Simulation summary

When W2IrRh in P4/mmm is calculated with HSEsol, the calculated band gap is 0.00 eV.

We ran rev-vdW-DF2 on tetragonal MgCdSi2As4 in I-4 and found that its electron effective mass is 0.10 m_e.

When rhombohedral Pb3Sn2S4Se in R3m ((0001) plane strained biaxially by -1.6%) is calculated with r²SCAN, the lowest optical phonon at the zone centre (negative if imaginary) is -40.18 cm⁻¹.

We ran HSE06 on cubic SrCaZnGa in F-43m and found that its calculated band gap is 0.00 eV.

We ran r²SCAN+SOC on CrTiAs2 in P-3m1 and found that its magnetic moment is 0.00 μB/atom.

We ran r²SCAN on orthorhombic Ga3AlP2As2 in Pmm2 and found that its lattice constant a is 3.936 Å, its lattice constant b is 3.936 Å, its lattice constant c is 11.11 Å, its density is 4.321 g/cm³ and its mean distance to the nearest neighbour is 2.395 Å.

When MoPt2 in Immm (+1.6% biaxial strain in the (100) plane) is calculated with r²SCAN, the density of states within about 0.2 eV of the Fermi level is 0.617 states/eV per atom, the mean Fermi velocity is 5.254 10⁵ m/s, the energy relative to the unstrained cell is 13.20 meV/atom and the mean in-plane stress, positive in tension is 8.594 GPa.

We ran r²SCAN+SOC on monoclinic Cu10InSn in C2/m and found that its volume is 13.1 Å³/atom.